Calculated properties

[PBE+D3(BJ)] monoclinic Pt3SnSSe7 [Pm, monoclinic], neutral vacant Pt site (next to 2 S and 4 Se), pure-element reservoirs, 24-atom supercell: formation energy = 3.04 eV
[PET-OMAD-S (machine-learned potential)] pyrite-type PdSe2, neutral vacant Pd site, supercell of 24 atoms, under palladium-rich conditions: formation energy = 0.88 eV
[PET-OMat-S+D3(BJ) (machine-learned potential)] trigonal Se, neutral Se self-interstitial, pure-element reservoirs, 27-atom supercell: formation energy = 1.56 eV
[DFT-PBEsol] trigonal Mg3Sb2 [P-3m1, trigonal], neutral Mg self-interstitial, 45-atom supercell at -1.5% equibiaxial strain parallel to (0001), Mg-rich growth conditions: formation energy = 1.13 eV
[DFT (LDA)] beta-GaSe, neutral vacant Se site, supercell of 32 atoms, under selenium-rich conditions (remark: doubtful: it includes the strain energy of another functional's geometry): formation energy = 3.07 eV
[DFT-PBEsol] orthorhombic WNbSi4 [Cmmm, orthorhombic], neutral vacant Nb site, pure-element reservoirs, 36-atom supercell: formation energy = 4.05 eV
[rev-vdW-DF2] 2H-MoSe2, neutral vacant Mo site, supercell of 24 atoms, under molybdenum-rich conditions (remark: doubtful: it includes the strain energy of another functional's geometry): formation energy = 5.02 eV
[SevenNet-l3i5 (machine-learned potential)] orthorhombic Zr3HfO8 [Amm2, orthorhombic], neutral vacant O site (site 5 of 6), pure-element reservoirs, 24-atom supercell: formation energy = 6.27 eV
[PET-OMat-S (machine-learned potential)] orthorhombic GeSi15 [Amm2, orthorhombic], neutral vacant Si site (site 6 of 8), supercell of 32 atoms, under silicon-rich conditions: formation energy = 3.57 eV
[rev-vdW-DF2] WSeTe, neutral vacant Te site in a sheet, pure-element reservoirs, 36-atom supercell (remark: doubtful: it includes the strain energy of another functional's geometry): formation energy = 2.02 eV
[PBE+D3(BJ)] InGaSSe [P-6m2], neutral Se vacancy, 32-atom cell, from the pure elements: formation energy = 1.74 eV
[DFT (LDA)] rock salt LaSb [Fm-3m, cubic], neutral interstitial H atom, supercell of 32 atoms, under antimony-rich conditions (remark: doubtful: it includes the strain energy of another functional's geometry): formation energy = 0.44 eV
[DFT-PBEsol] Al3GaN4 [Pm-3m], neutral Ga vacancy, 32-atom cell, from the pure elements: formation energy = 4.65 eV
[DFT-PBE] Ti4GaAlC2 [P-6m2], neutral Ti-on-Ga antisite, 32-atom cell, from the pure elements: formation energy = 1.60 eV
[SCAN] hexagonal LiO [P-62m, hexagonal], neutral vacant O site (site 1 of 2), supercell of 36 atoms, under lithium-rich conditions (remark: doubtful: it includes the strain energy of another functional's geometry): formation energy = -2.41 eV
[MACE-MPA-0 (machine-learned potential)] tetragonal Ru2NbTi [P4/mmm, tetragonal], neutral vacant Ti site, pure-element reservoirs, 32-atom supercell: formation energy = 2.48 eV
[r2SCAN+D3(BJ)] triclinic GaInPAs [P1, triclinic], neutral vacant P site (site 1 of 3), pure-element reservoirs, 24-atom supercell (remark: doubtful: it includes the strain energy of another functional's geometry): formation energy = 2.92 eV
[MACE-MPA-0 (machine-learned potential)] Ge3Si [P-6m2], neutral Si vacancy, 32-atom cell, Si-rich: formation energy = 1.91 eV
[r2SCAN+D3(BJ)-ATM] hexagonal AlScIn2O6 [P-6m2, hexagonal], neutral vacant O site (next to 3 Al), pure-element reservoirs, 40-atom supercell: formation energy = 6.63 eV
[PET-OMat-S (machine-learned potential)] hexagonal Mo3WTe8 [P-6m2, hexagonal], neutral W on the Mo site (site 2 of 2), pure-element reservoirs, 36-atom supercell (remark: doubtful: it includes the strain energy of another functional's geometry): formation energy = 0.59 eV
[SCAN] monoclinic GeSi7 [Pm, monoclinic], neutral vacant Si site (site 4 of 7), supercell of 32 atoms, under germanium-rich conditions (remark: doubtful: it includes the strain energy of another functional's geometry): formation energy = 4.54 eV
[MACE-MPA-0 (machine-learned potential)] AlGaO3 [R3c], neutral Ga-on-Al antisite, 40-atom cell, from the pure elements: formation energy = 3.05 eV
[DFT-PBE] orthorhombic TiWSi2 [Imm2, orthorhombic], neutral vacant Ti site, pure-element reservoirs, 32-atom supercell: formation energy = 2.49 eV
[DFT-PBE] tetragonal Na5Ag3O4 [I4/mmm, tetragonal], neutral Na on the Ag site (site 1 of 2), pure-element reservoirs, 24-atom supercell: formation energy = -1.26 eV
[DFT-PBE] Ir2PtNiSi4 [Pm], neutral Pt vacancy, 32-atom cell, from the pure elements: formation energy = 2.75 eV
[PET-MAD-S 1.6 (machine-learned potential)] Hf2ZrCN2 [Imm2], neutral Zr vacancy, under -1% of biaxial strain in the (001) plane (on the ordered crystal's own axes), 30-atom cell, from the pure elements: formation energy = 3.66 eV
[DFT-PBEsol] monoclinic Be2Si2As3P [Pm, monoclinic], neutral vacant As site (site 2 of 3), pure-element reservoirs, 32-atom supercell: formation energy = 2.33 eV
[SevenNet-l3i5 (machine-learned potential)] trigonal ZrHfS3Te [P3m1, trigonal], neutral vacant S site (site 2 of 3), pure-element reservoirs, 24-atom supercell (remark: doubtful: it includes the strain energy of another functional's geometry): formation energy = 3.13 eV
[DFT-PBEsol] tetragonal Ta4N5 [I4/m, tetragonal], neutral N self-interstitial, supercell of 36 atoms, under tantalum-rich conditions: formation energy = 4.42 eV
[WC] zinc blende SiGe, neutral Si on the Ge site, supercell of 32 atoms, under germanium-rich conditions (remark: doubtful: it includes the strain energy of another functional's geometry): formation energy = -0.10 eV
[DFT-r2SCAN] Be3Ga [P-6m2], neutral Ga vacancy, 48-atom cell, Be-rich (remark: doubtful: it includes the strain energy of another functional's geometry): formation energy = -0.68 eV
[DFT-PBE] monoclinic Sn4Cu8Ag3Au [Cm, monoclinic], neutral Au on the Ag site (next to 2 Ag, 1 Au, 5 Cu and 4 Sn), pure-element reservoirs, 32-atom supercell: formation energy = -0.20 eV